Simulation summary

C1 Cr3 Hf1 N3 (space group P4/mmm, tetragonal) was studied in PBEsol, where its total magnetic moment per atom equals 0.92 μ_B/atom. Within HSE12, Fe1 Mn1 Ni2 (space group Pmmm, orthorhombic) is found to have a total magnetic moment per atom of 2.11 μ_B/atom. Cr3GaHfSe8 (space group R3m) (spins up-up-down) was studied in r2SCAN, where its total magnetic moment per atom equals 0.23 μ_B/atom. Within HSE03, KV2S2O (space group P4/mmm) (-0.8% biaxial strain in the (001) plane) is found to have a total magnetic moment per atom of 0.00 μ_B/atom. Co4 Mn1 Pt1 (space group P2/m, monoclinic) (+3% uniaxial deformation along [100]) was studied in r2SCAN, where its total magnetic moment per atom equals 1.87 μ_B/atom. Co1 Mn2 Pt1 (space group I-4m2, tetragonal) was studied in HSE12, where its total magnetic moment per atom equals 2.74 μ_B/atom. Within r²SCAN0, Cs3 Mn1 O4 (space group I-42m, tetragonal) is found to have a total magnetic moment per atom of 0.25 μ_B/atom. Within r2SCAN, Al3 Co2 Mn1 (space group I4/mmm, tetragonal) (remark: doubtful) is found to have a total magnetic moment per atom of 0.40 μ_B/atom.